formula  symmetry  system  theory  remark  IP [eV]  experiment
GaAlP2  P-4m2  (100) surface, 9.7 Å film  PBEsol  -  5.48  -
Sn2S3Se  Pmc2_1, orthorhombic  freestanding sheet, 1 ML  PBE+D3  doubtful  6.22  -
SrGaAl2As (11-20)  P3m1, trigonal  t_film = 8.5 Å  r2SCAN  -  3.51  -
Sn3S2Te3Se  -  freestanding sheet  HSE06  doubtful  5.92  -
MgSiAs2 (magnesium silicon arsenide)  P3m1, trigonal  (11-20) surface, t_film = 10.1 Å  PBEsol  -  4.73  -
InI (indium(I) iodide)  -  (001) surface slab, approx. thickness 12 Å, Tl instead of the outermost In  HSEsol  -  5.41  -
chalcostibite copper antimony disulfide (100)  -  t_film = 12.0 Å  r2SCAN+rVV10  -  5.14  CuSbS2 (Pnma): ionisation energy 4.98 eV (surface cleaned in vacuo, no thermal treatment, Sb- and S-rich surface, XPS)
ZnO (zinc oxide)  -  (10-10) surface slab, film thickness ~11 Å  PBE  -  5.82  -